DFT results

crystal, case, functional, shortest bond length between an Bi atom of the adsorbate and an O atom of the surface [Å], "shortest hydrogen bond donated by surface O-H groups, H···Cl distance [Å]", largest change in Bi–Cl bond distance upon adsorption [Å]
BiCl₃ adsorbed on α-cristobalite SiO₂(101) with 4.9 × 10¹⁴ single silanols per cm², "molecular adsorption, coverage 0.61 nm⁻²", r²SCAN+rVV10, 2.68, 2.18, 0.101